Calculated properties

TlReO4 (space group P-4) / r2SCAN, of the electrons alone, at long wavelengths / optical index n 1.840 / n_max − n_min 0.002
CaZnS₄C₄N₄ (space group C2) / r2SCAN, of the electrons alone, at long wavelengths / optical index n 1.787 / n_max − n_min 0.345
Zr₂MoO₁₂P₂ (space group Pbcn) / r2SCAN, of the electrons alone, at long wavelengths / optical index n 1.763 / n_max − n_min 0.053
TaOCl₃ (space group P4₂/mnm) / r2SCAN, of the electrons alone, at long wavelengths / optical index n 1.879 / n_max − n_min 0.222
Sr₃O₄ (space group Cm) / r2SCAN, of the electrons alone, at long wavelengths / optical index n 1.844 / n_max − n_min 0.078
TaGa₃Ca₃Si₂O₁₄ (space group P321) / r2SCAN, of the electrons alone, at long wavelengths / optical index n 1.810 / n_max − n_min 0.068
TbSiBO5 (space group P31) / r2SCAN, of the electrons alone, at long wavelengths / optical index n 1.794 / n_max − n_min 0.023
NbLi₃O₄ (space group Pmmn) / HSE06, of the electrons alone, at long wavelengths / optical index n 1.807 / n_max − n_min 0.156
β-GaO(OH) (space group Pmn21) / r2SCAN, of the electrons alone / optical index n 1.909 / n_max − n_min 0.014 [experiment: GaO(OH) (orthorhombic, Pnma): refractive index 1.84 (single value)]
Li₂O₂ (space group P-1) / r2SCAN, of the electrons alone, at long wavelengths / optical index n 1.653 / n_max − n_min 0.302
LaHI₂ (space group P6₃/mmc) / r2SCAN, of the electrons alone / optical index n 2.184 / n_max − n_min 0.202
TiPdSr₂O₆ (space group C2/m) / r2SCAN, of the electrons alone, at long wavelengths / optical index n 2.787 / n_max − n_min 0.025